First-principles data

single Fe atom adsorbed on Ta(100) by r²SCAN+rVV10 (remark: functionals disagree on its spin) → d_min(adatom–Ta) at the saddle point of the lowest-energy hopping path 2.25 Å, adatom height at the transition state of the easiest hop, relative to the clean surface's outermost atom 0.92 Å, QTAIM (Bader) charge at the saddle point of the lowest-barrier hop -0.66 e, adatom local spin magnetic moment, magnitude, by Hirshfeld analysis at the saddle of the minimum-barrier hop 2.04 Bohr magnetons